Relaxed structures from a DFT study of these cases:
- an O vacancy with added H and F near the interface of amorphous HfO2 on amorphous InGaZnO4
- an O vacancy near the interface of amorphous HfO2 on amorphous InGaZnO4

They can include metastable forms and reference structures, such as a clean host or a free molecule. Learned potentials proposed many of the starting structures, and made any amorphous part.

A periodic cell (FGa20HHf40In20O159Zn20, charge +2), relaxed in r2SCAN:
261
Lattice="11 0 0 0 11 0 0 0 26.3517" pbc="T T T"
O 7.876 0.999 0.058
O 5.99 8.383 0.065
In 1.66 9.296 0.242
O 4.259 5.726 0.429
O 5.15 0.076 0.485
Ga 0.858 4.292 0.747
O 3.379 8.267 0.706
O 10.317 5.523 0.827
In 9.51 2.122 0.937
Zn 5.228 2.026 1.032
O 0.173 7.927 1.105
Zn 6.961 7.467 1.542
O 7.578 9.733 1.523
O 7.145 5.386 1.674
In 4.827 9.547 1.849
In 9.662 9.549 1.869
O 0.719 10.275 1.854
In 1.871 1.016 1.96
O 0.74 2.815 2.018
O 1.798 5.346 2.003
Zn 7.25 0.559 2.083
O 3.648 2.13 2.218
Ga 8.961 5.476 2.223
In 3.601 6.576 2.279
O 8.771 7.427 2.262
O 6.631 2.389 2.369
Ga 0.624 6.763 2.475
O 9.25 0.782 2.631
O 9.205 3.625 2.652
O 5.353 7.715 2.764
Zn 2.929 3.734 2.939
Zn 6.178 4.182 2.917
O 3.185 10.419 2.857
O 1.949 7.808 3.147
O 5.83 10.835 3.408
O 4.485 4.855 3.462
O 10.423 5.909 3.616
Ga 1.585 9.594 3.595
Zn 4.221 0.911 3.738
In 0.086 3.842 3.81
Zn 8.121 2.44 3.882
O 10.321 9.27 3.925
O 1.207 0.602 4.103
O 7.653 5.976 4.512
In 9.112 7.584 4.508
In 10.176 0.362 4.604
O 1.975 4.003 4.613
In 5.79 7.188 4.749
O 3.669 6.818 4.926
Ga 6.826 10.374 4.857
O 6.735 3.28 5.028
O 7.293 8.648 4.98
O 8.151 0.691 5.218
O 10.181 2.623 5.202
O 3.721 1.725 5.4
O 2.043 9.419 5.449
In 3.643 4.807 5.565
Ga 7.252 4.813 5.888
In 2.008 0.615 6.1
Zn 5.404 2.162 6.082
Ga 2.992 7.998 6.123
O 5.969 0.085 6.341
O 5.63 5.612 6.315
O 9.919 7.51 6.46
O 10.948 10.742 6.499
O 4.752 8.463 6.703
Zn 0.385 8.794 6.764
Ga 10.633 3.05 6.945
Ga 7.73 0.983 7.084
O 0.072 4.761 7.432
O 8.334 4.895 7.382
O 1.825 7.421 7.406
Ga 4.867 10.131 7.476
O 0.993 1.918 7.619
O 3.282 4.486 7.587
Ga 9.764 6.096 7.574
O 6.458 2.255 7.701
Zn 5.55 6.966 7.726
O 3.138 10.723 7.708
O 9.187 2.166 7.763
Zn 1.741 5.601 8.092
O 8.453 10.6 8.066
In 10.395 0.395 8.446
O 7.203 7.266 8.674
O 0.593 9.541 8.829
In 7.808 3.465 8.911
O 5.74 10.397 9.054
Zn 2.035 2.261 9.166
In 7.57 9.185 9.246
Ga 4.206 4.518 9.264
O 4.525 6.422 9.264
O 10.263 6.675 9.319
Ga 2.374 9.987 9.251
Zn 5.514 1.39 9.431
O 3.943 2.663 9.549
O 6.111 4.462 10.025
O 3.65 8.885 9.967
O 2.407 5.389 10.118
Ga 10.904 8.33 10.056
O 2.177 0.453 10.297
O 7.196 1.947 10.262
O 10.103 0.94 10.419
In 6.352 6.583 10.534
Ga 3.162 7.134 10.526
O 9.02 3.965 10.587
O 9.286 9.046 10.597
Ga 9.648 5.684 10.762
O 1.357 2.738 10.961
O 1.399 7.901 11.064
O 6.505 8.77 11.092
Ga 4.929 9.846 11.051
In 8.312 0.631 11.346
O 5.099 0.667 11.311
Zn 0.662 0.614 11.552
In 3.419 1.819 11.567
Ga 1.726 4.397 11.634
O 8.203 6.428 11.608
Zn 6.791 3.335 11.678
O 0.004 5.198 11.907
O 4.57 6.741 11.881
O 3.527 3.9 12.133
In 9.876 3.218 12.427
In 8.589 8.441 12.531
O 0.324 9.968 12.582
O 4.216 9.402 12.724
O 7.946 2.162 12.881
Ga 4.498 5.208 12.86
Ga 1.076 8.333 12.944
O 8.154 10.509 13.049
O 10.797 1.562 13.216
O 6.238 4.527 13.154
O 2.696 1.025 13.348
O 2.023 6.697 13.439
O 10.407 7.486 13.352
Zn 5.512 8.206 13.366
O 1.213 3.929 13.58
Zn 7.812 5.806 13.67
O 7.214 7.614 13.812
Zn 10.265 10.719 13.936
O 9.389 4.593 13.998
Hf 0.236 5.723 14.098
Zn 3.321 10.315 14.116
Hf 1.455 2.131 14.44
Hf 7.477 0.979 14.614
O 4.276 5.483 14.699
O 1.894 8.862 14.737
O 5.689 2.25 15.028
Hf 3.011 7.107 15.235
O 4.72 8.203 15.237
Hf 5.721 4.227 15.324
O 9.017 10.886 15.432
O 0.728 0.345 15.541
O 8.461 2.375 15.72
O 7.344 5.311 15.747
O 6.139 10.86 15.712
O 1.669 5.631 15.813
O 2.904 2.602 15.855
O 0.113 2.835 15.908
O 10.22 6.021 15.906
O 3.464 10.709 16.047
Hf 9.267 4.253 16.2
Hf 4.553 1.298 16.495
Hf 10.059 1.181 16.585
Hf 5.785 9.078 16.669
Hf 1.371 9.743 16.663
O 7.511 8.119 16.751
O 10.859 8.301 17.036
O 2.45 7.833 17.126
O 5.409 4.204 17.257
Hf 0.63 6.431 17.397
Hf 1.793 3.368 17.465
O 10.891 4.31 17.683
Hf 6.881 6.206 17.755
O 5.152 7.375 17.827
O 10.485 10.617 17.836
Hf 9.068 8.875 17.944
O 5.918 1.448 18.047
O 8.347 4.641 17.957
O 9.343 1.997 18.309
O 3.533 2.28 18.283
O 2.311 10.246 18.323
O 5.106 9.867 18.511
O 7.95 10.439 18.509
O 1.091 1.907 18.556
O 2.111 5.174 18.553
O 8.136 7.269 18.958
Hf 3.546 8.456 18.99
Hf 5.401 3.17 19.062
O 10.599 6.181 19.218
Hf 9.771 3.812 19.337
F 6.068 5.296 19.412
Hf 9.64 0.45 19.645
Hf 2.59 0.841 19.613
Hf 6.282 0.1 19.725
O 1.645 7.827 19.672
O 9.933 8.938 19.883
O 6.984 2.844 20.196
Hf 1.305 5.821 20.342
O 4.703 1.347 20.405
H 3.23 3.704 20.533
O 0.551 0.202 20.578
O 4.138 4.045 20.585
O 8.754 4.952 20.647
Hf 9.231 6.928 20.647
O 3.041 9.948 20.598
O 0.468 4.019 20.654
O 4.184 7.513 20.658
O 9.751 2.201 20.765
O 8.048 0.162 20.892
Hf 0.772 9.158 21.017
O 2.376 2.1 21.297
O 5.953 9.834 21.414
O 0.05 7.068 21.691
Hf 0.448 2.215 21.843
Hf 7.585 3.757 21.893
Hf 4.435 5.877 21.914
O 7.935 7.763 21.906
O 2.354 5.892 22.04
O 6.327 5.327 22.112
Hf 4.114 9.264 22.276
Hf 4.204 2.227 22.39
Hf 7.892 9.754 22.39
O 10.055 9.582 22.486
O 2.027 8.685 22.561
O 4.061 0.221 22.856
O 6.178 2.524 22.914
O 4.024 4.216 23.195
O 8.561 5.298 23.163
O 4.972 7.44 23.158
O 8.767 2.732 23.282
O 0.656 0.77 23.419
O 0.449 3.338 23.516
Hf 1.362 7 23.486
Hf 7.147 6.72 23.614
O 8.489 0.064 23.995
O 7.194 8.774 24.073
O 3.292 2.053 24.321
Hf 9.736 4.217 24.377
Hf 10.382 10.393 24.353
O 10.878 6.018 24.514
O 3.841 9.27 24.539
O 6.097 0.293 24.568
Hf 7.332 1.935 24.59
O 2.833 6.358 24.654
O 5.749 5.769 24.845
O 0.552 8.592 24.862
Hf 4.112 0.203 24.961
Hf 1.221 1.977 25.022
Hf 3.982 4.303 25.209
O 8.245 6.556 25.42
Hf 4.449 7.402 25.401
O 8.237 3.545 25.65
O 5.534 3.06 25.761
Hf 7.254 9.984 25.787
O 10.781 0.73 25.874
Hf 10.031 7.233 25.9
O 9.278 9.258 25.898
O 10.762 3.228 25.96
O 2.241 3.649 26.017
O 2.354 0.378 26.149
Zn 6.877 4.848 26.195

A periodic cell (FGa20HHf40In20O159Zn20, charge +2), relaxed in r2SCAN:
261
Lattice="11 0 0 0 11 0 0 0 26.3517" pbc="T T T"
O 7.896 1.046 0.053
O 6.058 8.386 0.077
In 1.706 9.305 0.264
O 4.333 5.723 0.422
O 5.163 0.089 0.485
Ga 0.843 4.328 0.725
O 3.433 8.269 0.691
In 9.551 2.142 0.938
O 10.335 5.571 0.853
Zn 5.228 2.044 1.028
O 0.21 7.944 1.115
O 7.607 9.781 1.519
Zn 6.971 7.499 1.594
O 7.161 5.423 1.683
In 1.871 1.038 1.945
In 4.841 9.572 1.857
In 9.68 9.566 1.879
O 0.727 10.292 1.854
O 0.713 2.826 1.978
O 1.821 5.359 1.984
Zn 7.265 0.6 2.078
O 3.644 2.153 2.207
Ga 8.977 5.506 2.231
In 3.63 6.591 2.253
O 8.788 7.461 2.272
O 6.631 2.422 2.358
Ga 0.65 6.773 2.485
O 9.261 0.818 2.644
O 9.21 3.654 2.653
O 5.362 7.747 2.781
O 3.19 10.442 2.846
Zn 2.948 3.769 2.921
Zn 6.203 4.209 2.944
O 1.981 7.829 3.134
O 5.84 10.866 3.403
O 4.498 4.884 3.459
O 10.441 5.931 3.626
Ga 1.597 9.613 3.597
Zn 4.221 0.937 3.732
In 0.095 3.852 3.799
Zn 8.14 2.456 3.881
O 10.341 9.29 3.932
O 1.218 0.627 4.1
O 7.661 6.004 4.516
In 9.126 7.607 4.521
In 10.188 0.382 4.611
O 1.984 4.019 4.591
In 5.791 7.216 4.769
O 3.673 6.834 4.938
Ga 6.835 10.401 4.853
O 6.746 3.307 5.013
O 7.303 8.675 4.972
O 8.161 0.712 5.221
O 10.189 2.645 5.2
O 3.729 1.751 5.394
O 2.058 9.44 5.447
In 3.645 4.823 5.563
Ga 7.262 4.834 5.888
In 2.019 0.636 6.101
Zn 5.414 2.184 6.076
Ga 3 8.018 6.131
O 5.973 0.108 6.335
O 5.638 5.627 6.318
O 9.926 7.533 6.47
O 10.961 10.759 6.501
O 4.766 8.48 6.702
Zn 0.395 8.814 6.777
Ga 10.637 3.071 6.946
Ga 7.735 1.002 7.088
O 0.08 4.783 7.43
O 8.342 4.912 7.381
O 1.831 7.444 7.412
Ga 4.879 10.15 7.475
O 1.001 1.94 7.615
O 3.285 4.503 7.584
Ga 9.77 6.115 7.582
O 6.464 2.278 7.693
Zn 5.558 6.979 7.732
O 3.146 10.736 7.706
O 9.193 2.186 7.764
Zn 1.746 5.621 8.097
O 8.46 10.616 8.065
In 10.402 0.413 8.446
O 7.208 7.28 8.68
O 0.601 9.559 8.833
In 7.807 3.488 8.912
O 5.75 10.418 9.05
Zn 2.033 2.283 9.169
In 7.572 9.202 9.248
Ga 4.207 4.539 9.264
O 4.521 6.445 9.262
O 10.265 6.692 9.326
Ga 2.383 10.007 9.255
Zn 5.508 1.404 9.435
O 3.943 2.683 9.554
O 6.108 4.485 10.023
O 3.653 8.908 9.986
O 2.412 5.401 10.117
Ga 10.909 8.35 10.062
O 2.175 0.476 10.292
O 7.187 1.972 10.257
O 10.104 0.958 10.415
In 6.345 6.604 10.544
Ga 3.164 7.15 10.533
O 9.019 3.987 10.585
O 9.288 9.061 10.595
Ga 9.644 5.707 10.772
O 1.353 2.759 10.961
O 1.403 7.911 11.066
O 6.507 8.784 11.093
Ga 4.933 9.854 11.076
O 5.09 0.678 11.316
In 8.31 0.656 11.336
Zn 0.662 0.627 11.553
In 3.415 1.841 11.572
Ga 1.723 4.416 11.636
O 8.196 6.447 11.619
Zn 6.786 3.358 11.681
O 0.008 5.219 11.907
O 4.566 6.757 11.881
O 3.513 3.918 12.152
In 9.875 3.235 12.423
In 8.582 8.457 12.528
O 0.324 9.974 12.572
O 4.23 9.412 12.756
O 7.936 2.178 12.873
Ga 4.488 5.232 12.871
Ga 1.076 8.34 12.946
O 8.117 10.52 13.021
O 10.777 1.567 13.206
O 6.229 4.547 13.155
O 2.665 1.031 13.333
O 10.405 7.499 13.345
O 2.032 6.707 13.441
Zn 5.525 8.246 13.436
O 1.186 3.931 13.592
Zn 7.8 5.824 13.688
O 7.228 7.642 13.843
Zn 10.253 10.719 13.922
O 9.383 4.611 13.985
Hf 0.242 5.743 14.099
Zn 3.291 10.326 14.115
Hf 1.429 2.127 14.444
Hf 7.439 0.98 14.592
O 4.285 5.509 14.711
O 1.881 8.861 14.744
O 5.662 2.251 15.01
Hf 5.717 4.233 15.332
Hf 3.021 7.135 15.252
O 4.741 8.224 15.308
O 8.976 10.88 15.391
O 0.69 0.334 15.523
O 8.427 2.371 15.705
O 6.108 10.844 15.708
O 2.881 2.607 15.844
O 7.344 5.302 15.75
O 1.68 5.659 15.818
O 0.079 2.81 15.919
O 10.224 6.027 15.897
O 3.385 10.738 16.032
Hf 9.267 4.246 16.163
Hf 4.532 1.277 16.47
Hf 10.011 1.149 16.558
Hf 5.869 9.058 16.731
Hf 1.361 9.756 16.68
O 7.569 8.041 16.84
O 2.462 7.854 17.145
O 10.857 8.287 17.085
O 5.383 4.191 17.259
Hf 0.627 6.427 17.407
Hf 1.798 3.377 17.464
O 10.919 4.348 17.648
Hf 6.939 6.186 17.822
O 10.506 10.616 17.819
O 8.375 4.6 17.924
O 5.199 7.366 17.874
O 5.893 1.433 18.02
Hf 9.1 8.803 18.078
O 9.343 1.961 18.302
O 3.513 2.268 18.26
O 2.308 10.279 18.333
O 5.13 9.881 18.518
O 7.955 10.398 18.516
O 2.119 5.173 18.558
O 1.067 2.005 18.652
Hf 5.338 3.135 19.032
Hf 3.574 8.479 18.993
O 8.172 7.193 19.092
Hf 9.853 3.745 19.281
O 10.601 6.194 19.277
F 6.086 5.2 19.453
Hf 2.586 0.843 19.649
Hf 6.327 0.177 19.738
Hf 9.699 0.412 19.65
O 1.672 7.831 19.695
O 9.979 9.027 19.934
O 6.886 2.608 20.195
Hf 1.346 5.839 20.346
O 4.619 1.319 20.39
O 8.662 4.78 20.488
O 0.594 0.206 20.604
H 3.219 3.685 20.591
O 4.124 4.045 20.573
O 4.231 7.519 20.65
O 3.064 9.941 20.601
O 0.446 4.063 20.693
O 9.756 2.186 20.766
Hf 9.232 6.684 20.837
O 8.101 0.159 20.894
Hf 0.782 9.154 21.038
O 2.366 2.147 21.324
O 5.978 9.896 21.43
O 0.095 7.06 21.735
Hf 7.572 3.637 21.788
O 7.925 7.807 21.848
Hf 0.438 2.266 21.862
Hf 4.503 5.869 21.883
O 2.426 5.909 22.034
O 6.406 5.264 22.14
Hf 4.155 9.267 22.265
Hf 4.189 2.22 22.395
Hf 7.925 9.766 22.381
O 10.084 9.581 22.532
O 2.072 8.697 22.583
O 8.822 5.499 22.843
O 4.043 0.226 22.867
O 6.174 2.473 22.889
O 5.034 7.431 23.124
O 4.072 4.228 23.185
O 8.731 2.844 23.269
O 0.646 0.81 23.428
O 0.408 3.391 23.522
Hf 1.444 7.004 23.489
Hf 7.235 6.717 23.559
O 8.509 0.093 24.001
O 7.253 8.75 24.083
O 3.284 2.08 24.323
Hf 9.671 4.381 24.366
Hf 10.403 10.418 24.367
O 3.917 9.269 24.531
O 6.109 0.307 24.578
Hf 7.332 1.972 24.589
O 0.017 6.026 24.576
O 2.921 6.347 24.656
O 5.837 5.812 24.836
O 0.596 8.615 24.881
Hf 4.115 0.215 24.959
Hf 1.19 2.041 25.009
Hf 3.969 4.331 25.191
O 8.438 6.373 25.238
Hf 4.538 7.416 25.377
O 8.192 3.617 25.594
O 5.529 3.079 25.753
Hf 7.275 10.01 25.782
O 10.787 0.782 25.892
O 10.718 3.307 25.924
Hf 10.107 7.265 25.889
O 9.293 9.25 25.894
O 2.232 3.684 26.004
O 2.362 0.381 26.142
Zn 6.799 4.822 26.245

A periodic cell (FGa20HHf40In20O159Zn20, charge +1, net moment 1 μB), relaxed in r2SCAN:
261
Lattice="11 0 0 0 11 0 0 0 26.3517" pbc="T T T"
O 7.903 1.021 0.043
O 6.08 8.349 0.057
In 1.724 9.269 0.271
O 4.356 5.693 0.41
O 5.17 0.059 0.476
Ga 0.839 4.308 0.725
O 3.457 8.238 0.686
O 10.316 5.529 0.829
In 9.548 2.129 0.945
Zn 5.24 2.016 1.035
O 0.245 7.894 1.105
O 7.598 9.764 1.514
Zn 6.983 7.485 1.599
O 7.169 5.409 1.683
O 0.733 10.261 1.841
In 1.866 1.016 1.946
In 4.851 9.556 1.866
In 9.683 9.556 1.878
O 0.71 2.806 1.969
O 1.828 5.344 1.969
Zn 7.28 0.582 2.092
O 3.645 2.131 2.193
Ga 8.984 5.489 2.232
O 8.813 7.452 2.232
O 6.653 2.406 2.34
In 3.65 6.563 2.256
Ga 0.677 6.758 2.501
O 9.279 0.776 2.627
O 9.216 3.633 2.654
O 5.376 7.731 2.777
O 3.193 10.423 2.837
Zn 2.959 3.742 2.927
Zn 6.221 4.188 2.96
O 2.007 7.817 3.134
O 4.504 4.869 3.437
O 5.841 10.855 3.402
O 10.448 5.918 3.614
Ga 1.601 9.597 3.603
Zn 4.217 0.918 3.733
In 0.102 3.833 3.802
Zn 8.155 2.449 3.902
O 10.363 9.268 3.924
O 1.222 0.606 4.089
O 7.678 6 4.494
In 9.142 7.598 4.52
In 10.194 0.363 4.613
O 1.991 4.015 4.585
In 5.802 7.219 4.776
O 3.684 6.814 4.941
Ga 6.838 10.398 4.857
O 6.743 3.316 4.99
O 7.322 8.675 4.955
O 8.163 0.716 5.21
O 10.192 2.626 5.199
O 3.725 1.744 5.385
O 2.07 9.427 5.449
In 3.669 4.798 5.564
Ga 7.28 4.835 5.875
In 2.022 0.631 6.104
Zn 5.405 2.196 6.075
Ga 3.013 8.003 6.133
O 5.976 0.108 6.335
O 5.661 5.629 6.317
O 9.944 7.532 6.467
O 10.971 10.751 6.5
O 4.78 8.478 6.697
Zn 0.412 8.81 6.786
Ga 10.643 3.067 6.946
Ga 7.737 1.006 7.086
O 0.094 4.78 7.42
O 8.357 4.915 7.37
O 1.848 7.443 7.425
Ga 4.887 10.147 7.477
O 1.004 1.936 7.624
O 3.295 4.495 7.592
Ga 9.785 6.113 7.578
O 6.463 2.285 7.684
Zn 5.576 6.978 7.732
O 3.155 10.736 7.712
O 9.195 2.187 7.763
Zn 1.758 5.615 8.092
O 8.467 10.614 8.052
In 10.406 0.415 8.446
O 7.223 7.282 8.687
O 0.614 9.562 8.841
In 7.809 3.499 8.901
O 5.754 10.417 9.058
Zn 2.032 2.287 9.183
Ga 4.215 4.54 9.265
O 4.526 6.454 9.261
O 10.285 6.689 9.322
In 7.585 9.207 9.256
Ga 2.394 10.016 9.262
Zn 5.505 1.405 9.428
O 3.943 2.684 9.575
O 6.105 4.49 10.027
O 3.66 8.917 10.005
O 2.425 5.398 10.129
Ga 10.923 8.345 10.062
O 7.187 1.979 10.24
O 2.189 0.481 10.308
O 10.107 0.958 10.419
In 6.352 6.605 10.541
Ga 3.171 7.153 10.529
O 9.037 3.987 10.573
O 9.303 9.051 10.607
Ga 9.655 5.706 10.763
O 1.34 2.76 10.979
O 1.413 7.906 11.074
O 6.516 8.778 11.109
Ga 4.947 9.86 11.085
In 8.295 0.635 11.306
O 5.111 0.684 11.328
Zn 0.663 0.625 11.552
In 3.427 1.838 11.587
Ga 1.722 4.418 11.641
O 8.206 6.439 11.622
Zn 6.778 3.338 11.667
O 0.011 5.23 11.918
O 4.572 6.767 11.889
O 3.501 3.915 12.186
In 9.88 3.224 12.405
In 8.587 8.444 12.531
O 0.353 9.978 12.588
O 7.95 2.17 12.848
O 4.254 9.428 12.776
Ga 4.487 5.239 12.864
Ga 1.094 8.342 12.949
O 8.127 10.51 13.018
O 6.23 4.538 13.135
O 10.766 1.555 13.214
O 2.668 1.037 13.35
O 10.418 7.511 13.368
Zn 5.541 8.24 13.433
O 2.041 6.711 13.452
O 1.165 3.93 13.61
Zn 7.798 5.804 13.661
O 7.237 7.618 13.854
Zn 10.24 10.706 13.91
O 9.37 4.608 13.99
Hf 0.242 5.748 14.103
Zn 3.331 10.35 14.142
Hf 1.408 2.118 14.444
Hf 7.438 0.964 14.552
O 4.3 5.501 14.713
O 1.918 8.868 14.76
O 5.654 2.194 14.856
Hf 5.713 4.173 15.278
Hf 3.044 7.131 15.254
O 4.755 8.238 15.315
O 8.974 10.858 15.389
O 0.687 0.33 15.541
O 8.393 2.356 15.7
O 6.128 10.851 15.715
O 7.285 5.27 15.806
O 1.68 5.675 15.813
O 2.827 2.588 15.863
O 0.032 2.792 15.915
O 10.219 6.017 15.908
O 3.411 10.781 16.062
Hf 9.281 4.218 16.152
Hf 4.574 1.351 16.448
Hf 9.988 1.13 16.556
Hf 5.881 9.076 16.733
Hf 1.4 9.763 16.67
O 7.615 8.093 16.83
O 5.181 3.71 17.089
O 10.897 8.286 17.084
O 2.502 7.836 17.158
Hf 0.641 6.413 17.407
Hf 1.799 3.337 17.494
O 10.946 4.337 17.64
Hf 7.041 6.257 17.792
O 5.264 7.319 17.838
O 10.51 10.615 17.83
O 8.424 4.615 17.914
O 5.866 1.319 18.049
Hf 9.151 8.835 18.074
O 9.331 1.962 18.301
O 3.457 2.189 18.311
O 2.314 10.246 18.352
O 7.98 10.409 18.536
O 2.14 5.148 18.564
O 5.162 9.795 18.565
O 1.018 1.993 18.693
Hf 5.304 3.034 19.034
Hf 3.586 8.441 19
O 8.224 7.219 19.093
F 6.048 5.059 19.184
Hf 9.871 3.738 19.271
O 10.614 6.166 19.283
Hf 9.705 0.42 19.66
Hf 2.568 0.807 19.668
O 1.672 7.808 19.7
Hf 6.338 0.128 19.763
O 10.007 9.041 19.935
O 6.888 2.551 20.184
Hf 1.366 5.824 20.347
O 4.622 1.285 20.408
O 8.643 4.759 20.461
O 0.597 0.195 20.626
H 3.234 3.678 20.6
O 4.147 4.015 20.588
O 4.23 7.445 20.637
O 3.074 9.9 20.612
O 0.446 4.058 20.703
O 9.743 2.191 20.78
Hf 9.252 6.642 20.849
O 8.118 0.137 20.917
Hf 0.787 9.136 21.049
O 2.368 2.134 21.339
O 5.991 9.856 21.451
O 0.103 7.041 21.74
Hf 7.585 3.586 21.766
O 7.944 7.779 21.837
Hf 0.44 2.262 21.869
Hf 4.498 5.836 21.922
O 2.417 5.867 22.048
O 6.412 5.236 22.072
Hf 4.162 9.245 22.28
Hf 4.192 2.195 22.401
Hf 7.951 9.735 22.391
O 10.104 9.548 22.541
O 2.084 8.666 22.592
O 8.834 5.47 22.821
O 4.042 0.198 22.87
O 6.178 2.453 22.881
O 5.056 7.414 23.123
O 4.077 4.194 23.196
O 8.727 2.826 23.283
O 0.644 0.794 23.429
O 0.412 3.377 23.524
Hf 7.247 6.688 23.541
Hf 1.447 6.977 23.499
O 8.521 0.058 24.005
O 7.28 8.712 24.081
O 3.289 2.052 24.328
Hf 9.662 4.368 24.383
Hf 10.415 10.394 24.38
O 3.931 9.242 24.53
O 6.115 0.281 24.567
Hf 7.326 1.958 24.598
O 0.021 6.004 24.583
O 2.938 6.322 24.646
O 5.849 5.773 24.81
O 0.601 8.589 24.886
Hf 4.12 0.19 24.966
Hf 1.192 2.016 25.011
Hf 3.973 4.299 25.201
O 8.451 6.329 25.21
Hf 4.558 7.388 25.378
O 8.188 3.596 25.608
O 5.535 3.041 25.745
Hf 7.282 9.989 25.781
O 10.793 0.757 25.894
O 10.718 3.278 25.916
Hf 10.108 7.241 25.902
O 9.301 9.225 25.904
O 2.23 3.665 26
O 2.365 0.351 26.134
Zn 6.798 4.808 26.251
